Computed values

HSE06 on r2SCAN+rVV10 geometries run on tetragonal (P42/nmc) ZrO2 with Ba on 6.25% of the cation sites and compensating vacancies on 3.12% of the O sites, clamped to the polar phase's (001) plane at -2% biaxial strain, in its own lowest orientation, one quasi-random Zr30Ba2O62 cell (remark: the same calculation in r2SCAN+rVV10 missed its lab check; the tetragonal cell is distorted, and is tetragonal only on average) finished: energy relative to the polar orthorhombic Pca2_1 film = -9.7 meV per formula unit
LAK with a full core hole on r2SCAN geometries run on amorphous In-Ga oxide (In:Ga = 2:1), O atom (neighbours In at 2.05 Å (which has 5 O), In at 2.13 Å (6 O), In at 2.17 Å (6 O)), defect-free, quenched sample 6, 1 eV broadening, energy scale calibrated to ZnO's measured peak (remark: such values missed their lab check; a learned potential made the glass) finished: photon energy at which the O K-edge absorption cross section first reaches 0.25 Mb = 531.37 eV, intensity-weighted mean energy of the O K-edge absorption (528–548 eV) = 538.04 eV, O K-edge XANES peak energy (peak 1 of 2) = 533.2 eV, energy of the 2nd of 2 maxima in the oxygen K-edge X-ray absorption spectrum = 538.4 eV
RPBE//rev-vdW-DF2 run on reaction Mo((CH3)3CN)2(N(CH3)2)2* → Mo((CH3)3CN)2(CH3NCH2)(N(CH3)2)* + H* on Mo(321) precovered with 7.8 H per nm², lateral cell area: 1.67 nm² (remark: the clean surface's value is doubtful) finished: E_TS(covered) − E_TS(clean), both relative to the gas phase = 0.90 eV
harmonic transition-state theory on optB88-vdW//rev-vdW-DF2 run on reaction AlCpI2* → AlI2* + (Cp)* on Al-terminated Ni2Al3(10-11) (remark: the same calculation in rev-vdW-DF2 missed its lab check on barriers) finished: log10 of the backward rate constant in site⁻¹ s⁻¹ at 300 °C and unit coverages = 4.4, base-10 logarithm of the reactive sticking coefficient at 300 °C = 0.0
r2SCAN + transition-state theory with a kT/h prefactor run on near-interface Ge dangling-bond defect backed by one Ge and two Si at SiO2 on relaxed Si0.25Ge0.75(001), 0.9 Å into the Si0.25Ge0.75 from interface 1, total charge 0, reaction: Ge• + HF → Ge-F + H (remark: one path at one site in one model; the released atom ends up bonded, not free; an end point may not be fully relaxed; not checked against measurements) finished: lg(k_f/s⁻¹), ZPE-corrected, at 125 °C = 0.5, lg(k_f/s⁻¹), ZPE-corrected, at 400 °C = 5.8
hybrid DFT (HSE06) run on H interstitial close to the Si(001)/HfO2 interface, 0.2 Å into the Si from interface 1, the upper (001) face of Si against HfO2, bonded to 1 O at charge +1, bonded to 2 Hf at charge -1 (remark: one site in one model; a metastable level; its rebonding leaves an atom further out short of a bond; its depth differs with its charge; this method missed its lab check; includes rebonding) finished: vertical transition level relative to the Si valence band maximum, q = 0 → -1 = 0.71 eV, Franck-Condon shift in the final state of the 0 → -1 charge transition = 0.56 eV, configuration coordinate displacement ΔQ for the 0/-1 transition = 9.5 amu^½ Å
PBEsol on HSE06 geometries run on monoclinic ZrO2 (space group P21/c), La on Zr's site next to interstitial H, charge +1, spin 1/2, about C1 symmetry, nucleus: O with 1 O at 2.10 Å and 4 Zr at 2.22 to 2.45 Å, 2.1 Å from the atom with the most spin (remark: a lower, rearranged state exists) finished: ¹⁷O A_iso = -51.6 MHz, anisotropic part b of the ¹⁷O hyperfine interaction (A∥ = a_iso + 2b) = -61.2 MHz, ¹⁷O quadrupole coupling constant = -5.74 MHz, local spin population from Voronoi analysis = 0.393 electrons
PBE0-D3(BJ)/SMD//B3LYP-D4 with no outer waters run on aqueous conversion of [Hf(C6H5O)(OH)(H2O)6]²⁺ (dodecahedral, singlet, ligand bound by 1 phenolic O) to [Hf(C6H5O)(OH)(H2O)5]²⁺ (pentagonal bipyramidal, singlet, ligand bound by 1 phenolic O), balanced by liquid water; ligand, in any protonation state: phenolate (remark: not checked against measurements) finished: ΔG° at 25 °C = 2.3 kJ mol⁻¹